Task: estimate the HSE06, as a correction to r2SCAN+rVV10 result for the (001) surface of CsAl3Sb2Te2 [I-4m2].
Answer: ionisation energy by HSE06 1.83 eV and electron affinity by HSE06 at the most stable face 0.05 eV